PBE+D3(BJ) predicts that monoclinic ordered In$_{0.6}$Al$_{0.2}$Ga$_{0.2}$P$_{0.6}$As$_{0.4}$ [Cm, #8] (remark: doubtful: it includes the strain energy of another functional's geometry) has a ΔH$_{mix}$ relative to In$_3$Ga$_2$P$_3$As$_2$ (Cm) and In$_3$Al$_2$P$_3$As$_2$ (Cm) of -3.547 meV atom⁻¹.